Calculated properties

Compound & Symmetry & Theory & Result \\
\hline
AgCuIn$_{10}$S$_{16}$ & P-4m2, No. 115 & HSE06 hybrid DFT & ΔH$_{f}$ -0.66 eV atom⁻¹ \\
La$_{2}$ZnNiO$_{6}$ & R-3, No. 148 & r²SCAN+U & total (electronic + ionic) dielectric constant 26.1 \\